Calculated properties

non-crystalline Si3N4 with 4.3 surface NH2 and 4.3 surface NH per square nanometer, reaction C4H7O2* + H* → nPrCOOH at a full inhibitor layer of butanoic acid (bound by nPrCOOH + NH2* → C4H7O2* + NH3; 4.3 per nm²), 1.16 nm² of surface per supercell
functional: transition-state theory on r2SCAN+rVV10
remark: this method missed its lab check on layers' densities and losses; a higher saddle may lie on the way; its edge-sharing tetrahedra may be unusually reactive; one patch of a glass that a learned potential made; the slab has a lower form; with estimated vibrations
forward log10 A (A in s⁻¹, 250 °C): 13.2
log10[k₊ (s⁻¹)] for the forward reaction at 250 °C: -12.5

gas-phase dissociation pyrrolidine⁺ → C4H8N⁺ (SMILES [CH]1CCCN1) + H
functional: ωB97M-V//ωB97X-D3(BJ)
remark: not checked against measurements
ΔE_diss(0 K): 1.16 eV

4H-SiC, defect pair of an interstitial N atom and C-site F, 4H polytype, charge +1, spin 1/2, on the hexagonal site of C, about Cs symmetry, nucleus: Si with 3 C at 1.85 to 1.89 Å and 1 N at 1.86 Å, 1.86 Å from the atom with the most spin, mean of 2 alike
functional: HSE
remark: a lower, rearranged state exists; the isotropic part lacks core polarization
²⁹Si A-tensor principal component of least magnitude: 1.69 MHz
middle principal silicon-29 HFC value by magnitude: 3.09 MHz
²⁹Si HF tensor principal value Aii (largest in magnitude): 4.25 MHz

gas-phase dissociative electron attachment e⁻ + NEtMe → NEt + CH3⁻, parent molecule: ethylmethylaminyl radical
functional: B2GP-PLYP-D3(BJ)//ωB97X-D3(BJ)
remark: not checked against measurements
thermodynamic energy threshold E_thr at 0 K: 3.09 eV

bare Si0.5Ge0.5(100), with buckled dimers (p(2×2)), reaction Ge2H6 → GeH2* + H* + GeH3* (in which further bonds part too), 1.22 nm² cell, gas at 10 Pa
functional: transition-state theory on rev-vdW-DF2//r2SCAN+rVV10
remark: this method missed its lab check on sticking probabilities; a lower path may exist; one random arrangement of the alloy; other bonds change too; with estimated vibrations
log10 of the net rate per site in s⁻¹ at 150 °C, ignoring competing reactions: -1.8
log10 of the net rate per site in s⁻¹ at 250 °C, ignoring competing reactions: -1.5
log10 of the net rate per site in s⁻¹ at 350 °C, ignoring competing reactions: -1.4
log10 of the net rate per site in s⁻¹ at 450 °C, ignoring competing reactions: -1.2

isolated slab with 8 metal-atom layers built from bulk ferroelectric Pca21 HfO2 in the (110) orientation, polar c direction, ε∥ = +3% (biaxial), both faces bare
functional: HSE06 on r2SCAN+rVV10 geometries
remark: this method missed its lab check; the k-mesh can miss a band edge
ionization energy (IE) from the bulk VBM to the mean vacuum level of the two faces: 6.91 eV

gaseous BF3(SMe2)
functional: PBE0-D3(BJ)
permanent dipole moment: 5.25 D
HOMO energy, E_HOMO: -8.23 eV
calculated E_LUMO − E_HOMO: 7.80 eV
E_ZPVE: 236.0 kJ/mol
standard molar entropy at 298 K: 388 J/(mol K)
harmonic vibrational frequency of the most intense IR band: 606 cm⁻¹

CH3-precovered Mo(110) (7.1 CH3 per nm²) with adsorbed MoCl4, slab area 1.12 × 10⁻¹⁴ cm² per cell
functional: RPBE//rev-vdW-DF2
remark: the same calculation in rev-vdW-DF2 missed its lab check on clean surfaces; an adsorbed state may be short-lived; it may split as it lands
adsorption energy difference from the bare surface (positive if weaker): 4.21 eV

gas-phase dissociative ionization e⁻ + Si(OMe)3(OEt) → Si(OMe)2(OEt)⁺ + OCH3 + 2 e⁻
functional: PBE0-D3(BJ)//ωB97X-D3(BJ)
remark: not checked against measurements
thermodynamic energy threshold E_thr at 0 K: 11.09 eV

reaction TaCp(CO)4(g) + 2 SiH4(g) → TaSi2(s) + 5/3 CH3CHCH2(g) + 4 CO(g) + 3/2 H2(g)
functional: RPBE//rev-vdW-DF2
remark: this method missed its lab check, putting depositions too far uphill
electronic energy of reaction: 0.58 eV
free energy change of the reaction at 200 °C, 1 bar of each gas: -2.21 eV
free energy change of the reaction at 300 °C, 1 bar of each gas: -2.81 eV
free energy change of the reaction at 400 °C, 1 bar of each gas: -3.40 eV

dissociation of adsorbed CHC to adsorbed CH and C on the Rh(111) surface with atomic iodine preadsorbed at a coverage of 4.0 nm⁻², slab area 1.01 × 10⁻¹⁴ cm² per cell
functional: rev-vdW-DF2
remark: the saddle has no imaginary mode on a rigid slab; the barrier may be too low, as DFT didn't follow the whole path
r‡(C–C), breaking bond: 1.95 Å
q_Bader(ads) at the TS: -0.55 e
ZPE correction to the forward barrier: -0.06 eV

Ru(0001)/RuSi(110) contact with hcp Ru below and CsCl-type RuSi above, bottom-up, matched 15:8 in-plane cells, ≤ 0.8% lattice strain, aligned close-packed directions
functional: r²SCAN
remark: an idealized interface
d⊥ between lower Ru and upper RuSi: 2.20 Å
shortest interfacial Ru–Si bond length, lower Ru to upper RuSi: 2.44 Å
shortest Ru-Ru distance (between the lower Ru and the upper RuSi): 2.65 Å

Al–Cl bond cleavage in Al(CH3CH(CH2)CH3)3Cl* to give Al(CH3CH(CH2)CH3)3* and Cl* on the Al-terminated (110) surface of Al3Ti
functional: optB88-vdW//rev-vdW-DF2
remark: the same calculation in rev-vdW-DF2 missed its lab check; only an estimate, as no saddle converged
reaction barrier measured from the adsorbed reactant: 0.48 eV

interstitial O atom in a TiN(111)/amorphous HfO2/TiN(111) structure with 5.2 O/nm² added, 1.3 Å from the terminating plane of the electrode at interface 1, density per area 8.6×10¹³ cm⁻²
functional: LAK
remark: one site in one model; the defect moves or rebonds away from this site; includes a wider rearrangement of the stack; only its sign was checked against measurements
shift of the metal/oxide barrier for electrons (positive toward higher effective work function): 0.53 eV

a single Pd adatom on bare θ-TaN(0001), ending in Ta, unreacted with the surface
functional: r2SCAN+rVV10
remark: this method missed its lab check; the program warned about an electronic state; the slab's magnetism may be an artefact
adsorption energy relative to the isolated gas-phase atom (positive = exothermic): 5.38 eV

β-Ga2O3 (C2/m) with substitutional I_O at a concentration of 1.6×10²¹ cm⁻³ (2.78% of O sites), periodic array of neutral dopants, site beside 3 Ga (1 of them tetrahedral), at the undoped r2SCAN lattice, no spin-orbit coupling
functional: r²SCAN
remark: not checked against measurements; forms that distort the whole host were lower
doping-induced conduction band edge shift (aligned at the host cores): 0.032 eV
Bloch character retained by the conduction band edge: 92 %
percentage contribution of iodine to the conduction band minimum (CBM): 1.5 %

an antiparallel bilayer of SnSe2 on ZrSe2 in AbC AcB stacking, sites lettered from the bottom, anions in capitals, strained to a common lattice
functional: optB86b-vdW
remark: not checked against measurements
change in electrostatic potential from the bottom vacuum to the top vacuum: 77.1 mV
interlayer shear phonon frequency with the layers treated as rigid: 15.7 cm⁻¹
interlayer breathing mode of rigid layers: 30.1 cm⁻¹

O at an interstitial site in amorphous In-Ga oxide (In:Ga = 1:1 at. ratio), electron chemical potential at the CBM, ½O2 as the reservoir
functional: HSE
remark: a learned potential made the glass; not checked against measurements, and a related check on crystals missed
site-to-site variation (standard deviation) of ΔHf for the defect with charge 0: 0.16 eV
site-to-site variation (standard deviation) of ΔHf for the defect with charge -2: 0.33 eV

Sc-substituted wurtzite GaN (25% cation-site substitution), (0001) epitaxial film, biaxial strain of -3%, alloy modelled by one Ga36Sc12N48 SQS, spatially uniform P reversal passing through hexagonal BN-like layers
functional: HSE06 on r2SCAN+rVV10 geometries
remark: not checked against measurements
ferroelectric switching barrier: 555.5 meV per formula unit

bare Ru(0001) versus amorphous SiO2 with 4.1 Si-CH3 per nm², initial uptake of tricarbonyl(trimethylenemethane)ruthenium after the inhibitor aniline (100 Pa; a full layer wherever it stays), precursor at 10 Pa
functional: transition-state theory on r2SCAN+rVV10 (no better than guessing on published processes)
remark: this method missed its lab check on sticking probabilities; first steps on ideal surfaces, not a film's selectivity; one patch of a glass that a learned potential made; the slab may have a lower form; this approach missed its lab check on selectivity; uptake on Ru(0001) may be too high; uptake on methylated SiO2 is rough
log10 of the uptake rate on Ru(0001) over that on methylated SiO2 (150 °C): 19.5
log10 of the uptake rate on Ru(0001) over that on methylated SiO2 (250 °C): 16.2
log10 of the uptake rate on Ru(0001) over that on methylated SiO2 (350 °C): 13.9

extra Zn atom in hydrogenated amorphous silicon carbide (SiC:H) with 42% H, charge state 0, ground-state site in each structural model, averaged over models
functional: r²SCAN
remark: not checked against measurements; the glass is a bond-switching model
solution energy with bulk zinc as the reference state: 1.25 eV
solution energy relative to a free Zn atom: -0.22 eV

gaseous InF(NH2)2, name: diamidofluoroindium
functional: binary-encounter-Bethe (BEB) theory on Hartree-Fock orbitals with an ωB97M-V threshold
remark: not checked against measurements
total EI cross section (10 eV): 0.00257 Å²
total EI cross section (12 eV): 0.300 Å²
total EI cross section (15 eV): 0.982 Å²
total EI cross section (20 eV): 2.70 Å²
total EI cross section (30 eV): 5.44 Å²
total EI cross section (50 eV): 8.33 Å²

Ga DB backed by three N atoms near the interface of SiO2 with the polar faces of Al0.25Ga0.75N, 0.6 Å into the Al0.25Ga0.75N from interface 1, the metal face, (0001), of Al0.25Ga0.75N against SiO2, total charge 0, reaction: Ga• + H2O → Ga-OH + H
functional: r²SCAN
remark: one path at one site in one model; the released atom ends up bonded, not free; may include a change elsewhere in the stack; the reactants have a lower arrangement; the products have a lower arrangement; not checked against measurements
ΔE_rxn: 1.54 eV

SiH3Cl adsorbate on Mo5Si3(110), Si-terminated
functional: optB88-vdW//rev-vdW-DF2
remark: the same calculation in rev-vdW-DF2 missed its lab check
adsorbate binding energy (negative = attractive): -1.19 eV
ΔEf (vs. SiH4(g), HCl(g), H2(g)): -1.98 eV

amorphous In-Ga-Zn-O (In:Ga:Zn = 10:1:1), In atom (bonded to 5 O; 2.60 Å from the defect) at interstitial H (charge -1; as a hydroxyl; nearest metals Zn at 2.3 Å, Ga at 2.4 Å, In at 2.6 Å, In at 2.6 Å and In at 2.9 Å)
functional: r²SCAN
remark: such values missed their lab check, which had only other elements; a learned potential made the glass; it may ionize in a larger cell; metals trap two of the electrons, and in HSE06 such forms are almost never as stable as charge +1; includes a lasting rearrangement of the glass
¹¹⁵In NMR quadrupolar coupling parameter C_Q: -167 MHz
ηQ: 0.67

HfO2 on Si(001) with an interfacial SiO2 layer, Si atom (bonded to 3 O at 1.63 to 1.65 Å and 1 Si at 2.47 Å; 1.4 Å from the defect's centre; 2.2 Å into the amorphous SiO2 from the Si/SiO2 interface at the channel's lower face) at an O vacancy (charge 0; 0.9 Å into the amorphous SiO2 from the Si/SiO2 interface at the channel's lower face) in a stack
functional: PBEsol ΔSCF on HSE06 geometries
remark: atoms' shifts narrowly missed their lab check; one small model of the interface; the frozen core made Si's shifts 12% too large in test molecules; includes this model's interface dipole
Si 2p CLS vs. the average BE inside defect-free Si: 2.73 eV
initial-state term of the Si 2p XPS chemical shift, measured from the mean peak position within the Si layer of the defect-free model: 1.57 eV
final-state relaxation part of the Si 2p chemical shift vs. the average line inside defect-free silicon: 1.16 eV

gas-phase reaction MoCl3 → MoCl2 + Cl
functional: a collision-limit estimate on PBE0-D3(BJ) with Lindemann falloff
remark: not checked against measurements
log10 of the upper limit to the rate constant in s⁻¹ at 300 °C in 100 Pa of N2: -21.3

SiMe3Cl adsorbed on Si(100)-(2×1), with one H on each dimer atom, intact molecule, surface coverage 0.85 nm^-2
functional: RPA+rSE@PBEsol//r2SCAN+rVV10
remark: not checked against measurements
electronic adsorption energy ΔE_ads, exothermic negative: -0.30 eV

polar o-Hf0.5Zr0.5O2 with 6.25% of the cations replaced by Y and 1.56% of the O sites left vacant as compensation, stress-free, single Hf15Zr15Y2O63 special quasirandom structure, collective polarization reversal through the nonpolar tetragonal intermediate
functional: HSE06 on r2SCAN+rVV10 geometries
remark: not checked against measurements
ferroelectric switching barrier: 44.7 meV per formula unit

monoclinic (P21/c) ZrO2 with Se on 1.56% of the anion sites, σ = 0, Zr32O63Se supercell
functional: r2SCAN+rVV10
volumetric mass density: 5.905 g/cc
effective frequency of the polar phonons: 338 cm⁻¹

interstitial O at the coincidence interface of IrAl(110) with Ta-terminated WC-type TaN(0001), one solute atom per 1.14 nm², with TaN strained -0.4% and -4.2% to fit a 9:16 surface-cell match at 5.9° rotation
functional: GGA-PBEsol
remark: the same calculation in r2SCAN missed its lab check; an idealized interface, with no sites tried inside the TaN; the conductor would break within itself first
effect of solute on work of separation, per solute atom, Rice-Wang (positive = cohesion-enhancing, negative = embrittling), IrAl-side fracture surface carrying the solute: -0.26 eV

Ca/Sn co-substituted wurtzite GaN with cation-site fractions of 16.7% Ca and 16.7% Sn, cell and ions relaxed to zero stress, one Ga32Ca8Sn8N48 SQS cell, single ferroelectric domain
functional: r2SCAN+rVV10
e33 (clamped-ion): -0.72 C m⁻²
e33 (internal-strain contribution): 1.85 C m⁻²
C33 (clamped-ion): 364 GPa